{"formula": "a-InGaZnO4 (cooling rate 270 K/ps)", "case": "H atom (of a hydroxyl; nearest O at 1.016 and 1.57 Å; its O has Ga at 1.91 Å (which has 3 O), In at 2.31 Å (6 O), In at 2.44 Å (5 O)) at interstitial H (charge -1; as a hydroxyl; nearest metals Ga at 2.3 Å, Ga at 2.6 Å, In at 2.9 Å, Ga at 2.9 Å and Zn at 3.0 Å)", "xc": "r2SCAN", "remark": "such values missed their lab check, which had only other elements; a learned potential made the glass; metals trap two of the electrons, and in HSE06 such forms are almost never as stable as charge +1; includes a lasting rearrangement of the glass", "quadrupole coupling C_Q of ²H [MHz]": 0.165, "field-gradient asymmetry η": 0.11}